Simulation summary

When Cu substituting for Si at the coincidence interface of B20 CoSi(001) with Ti-terminated TiN(111) (solute on an Si site, 3.2 Å from the interface, 1.15 nm²/solute, 6:15 matched surface cells, rotated 0°, TiN strained by 1.5%/-2.4%) is calculated with r2SCAN (remark: not checked against measurements; an idealized interface, with no sites tried inside the TiN; r2SCAN probably overstates its magnetism; the host has moments that may be an artifact; the interface was relaxed in a higher electronic state), the E_seg vs. substitutional solute in bulk CoSi (E_seg < 0: segregation favored) is -0.37 eV.